We ran DFT (PBEsol) on orthorhombic Tl4Hg2ClF3 (space group C222, orthorhombic) and found that its V/N is 26.0 Å3/atom. We ran DFT-LDA on rhombohedral Cd2RbBO3Br2 (space group R32, rhombohedral) and found that its V/N is 25.8 Å3/atom.